DFT results

B3 Co1 O7 Sr1 (Cmme, No. 67) by PBE+U => total magnetic moment per atom 0.00 μ_B/atom
ordered CuIn0.5Al0.5O2 (P-6m2, No. 187), uniaxially strained by -1% along [0001] by PBEsol => strain energy Es 1.364 meV atom⁻¹, applied uniaxial stress (σ > 0 for tension) -3.661 GPa
barium cobalt iron arsenide BaCoFeAs2 (I-4m2, No. 119), biaxially strained by -1% in the (001) plane by PBEsol => V/N 18.8 A^3/atom
zirconium molybdenum nitride ZrMoN2 (P-3m1, No. 164) by LDA => V/N 10.6 A^3/atom